First-principles data

transition-state theory on RPBE-D3(0) on r2SCAN+rVV10 geometries gives a lone H atom on monolayer h-BN (free-standing) with an SW (5-7-7-5) defect (after relaxation the defect differs on its two sides, one called upper) (remark: not checked against measurements; the atom heals the defect; the atom probably desorbs more easily than it passes; rough, by a factor of ten or more; no tunnelling) a log10(k / s⁻¹) for passage through the sheet from the landing site on approach from above, 25 °C of -11.3 and a log10(k / s⁻¹) for passage through the sheet from the landing site on approach from above, 400 °C of 2.4. transition-state theory on HSE06-D3(BJ) on r2SCAN+rVV10 geometries gives one Xe atom on free-standing graphene with a six-atom hole (one ring) (remark: not checked against measurements; rough, by a factor of ten or more; no tunnelling) a log₁₀ of the per-pore translocation rate in s⁻¹ from gas at 25 °C and 1 bar of 0.4 and a log₁₀ of the per-pore translocation rate in s⁻¹ from gas at 400 °C and 1 bar of 3.6. transition-state theory on RPBE-D3(0) on r2SCAN+rVV10 geometries gives one Br atom on free-standing graphene with a six-atom hole (one ring) whose 6 rim atoms each carry one H (remark: not checked against measurements; the atom probably desorbs more easily than it passes; rough, by a factor of ten or more; no tunnelling) a log10 k (k in s⁻¹) for crossing the sheet's penetration barrier at 25 °C, starting from the landing site of -26.6 and a log10 k (k in s⁻¹) for crossing the sheet's penetration barrier at 400 °C, starting from the landing site of -5.4. transition-state theory on HSE06-D3(BJ) on r2SCAN+rVV10 geometries gives one C atom on free-standing single-layer 1H-WSe2 with an opposite-face Se divacancy of minimal separation (remark: not checked against measurements; bonds of the sheet break open; only between two bound sites, not for getting free; rough, by a factor of ten or more; no tunnelling) a log10 k (k in s⁻¹) for crossing the sheet's penetration barrier at 25 °C, starting from the landing site of 8.4 and a log10 k (k in s⁻¹) for crossing the sheet's penetration barrier at 400 °C, starting from the landing site of 11.0. transition-state theory on HSE06-D3(BJ) on r2SCAN+rVV10 geometries predicts that single Cl atom on free-standing 1L h-BN with a four-atom vacancy of one B plus its three first neighbours (remark: not checked against measurements; bonds of the sheet break open; only between two bound sites, not for getting free; leaving the opening costs more; rough, by a factor of ten or more; no tunnelling) has a log10 k (k in s⁻¹) for crossing the sheet's penetration barrier at 25 °C, starting from the landing site of -2.2 and a log10 k (k in s⁻¹) for crossing the sheet's penetration barrier at 400 °C, starting from the landing site of 5.7. transition-state theory on r2SCAN+rVV10 predicts that one O atom on free-standing monolayer h-BN with a 21.8° tilt boundary of pentagons and heptagons, with B-B bonds (the relaxed defect's two sides differ, and one is called the upper) (remark: not checked against measurements; bonds of the sheet break open; only between two bound sites, not for getting free; leaving the opening costs more; rough, by a factor of ten or more; no tunnelling) has a log10(k / s⁻¹) for passage through the sheet from the landing site on approach from above, 25 °C of -25.2, a log10 of the prefactor for crossing the barrier through the sheet in s⁻¹ (from where it lands from above, 25 °C) of 12.7, a log10(k / s⁻¹) for passage through the sheet from the landing site on approach from above, 400 °C of -3.9 and a log10 of the prefactor for crossing the barrier through the sheet in s⁻¹ (from where it lands from above, 400 °C) of 12.9. transition-state theory on rev-vdW-DF2 on r2SCAN+rVV10 geometries predicts that one HF molecule on free-standing graphene with a V_2 defect whose 4 edge carbons are exchanged for N (remark: not checked against measurements; rough, by a factor of ten or more; no tunnelling) has a log₁₀ of the per-pore translocation rate in s⁻¹ from gas at 25 °C and 1 bar of -44.6 and a log₁₀ of the per-pore translocation rate in s⁻¹ from gas at 400 °C and 1 bar of -17.2.